C (Fd-3m), beryllium–beryllium defect pair (BeC–BeC) by HSE06 (remark: shallow levels aren't counted) -> highest stable charge 1 e, lowest stable charge -2 e
cubic BAs (F-43m), vacancy on the arsenic sublattice (VAs) by HSE06 (remark: v_As(-1) can rearrange into a lower defect; another spin is within 0.1 eV) -> net spin moment (charge -1) 0 μB
rocksalt YSe (Fm-3m), neutral vacancy on the yttrium sublattice (VY), yttrium chemical potential at its upper limit by r2SCAN -> formation energy 0.45 eV
Sr<sub>3</sub>W<sub>2</sub>O<sub>9</sub> (001) surface (C2/c), Sr-terminated, with 3 O beneath, from the bulk band edges by HSE06 -> electron affinity 1.99 eV
wurtz-stannite Ag<sub>2</sub>CdGeS<sub>4</sub>, Ag_Cd + Cd_Ag antisite pair, charge: 0 by r2SCAN -> energy to exchange two nearby atoms 0.20 eV
cubic Dy<sub>2</sub>O<sub>3</sub>, arsenic atom occupying an oxygen lattice site (AsO), under the most favorable growth conditions for the defect by r²SCAN with HSE06 band edges (remark: further charges may be stable) -> formation energy with Fermi level in mid gap 3.22 eV
YMgAlSe<sub>4</sub> (Imma), scandium atom occupying a magnesium lattice site (ScMg) by r²SCAN+rVV10 with HSE06 band edges (remark: Its formation energy is below zero at every Fermi level, so either the crystal takes up this defect in bulk, or a competing phase that would limit it isn't listed) -> transition level above valence band (+1/0) 1.37 eV, transition level below conduction band (+1/0) 0.02 eV
NaLiB<sub>2</sub>N<sub>2</sub>H<sub>10</sub> (P-1), carbon atom occupying a nitrogen lattice site (CN), 2i site at (0.49, 0.22, 0.12), in equilibrium with the host's decomposition products by r²SCAN with HSE06 band edges -> formation energy with Fermi level in mid gap 2.13 eV